Experiment gives InS (Pnnm) a formation enthalpy of -33 kcal/mol (298 K). r2SCAN meta-GGA predicts that tetragonal InS (indium monosulfide) (space group I4/mcm, No. 140) has a formation energy of -0.59 eV per atom.
r2SCAN+rVV10 gives rhombohedral Co3Al4 (space group R-3m, No. 166) a formation energy of -0.40 eV per atom.
WC predicts that MgZn3S2Te2 (space group Pm) has a formation energy of -0.65 eV per atom.
AM05 predicts that tetragonal MgHg4Se5 (space group I-4m2, No. 119) (remark: doubtful: it includes the strain energy of another functional's geometry) has a formation energy of -0.48 eV per atom.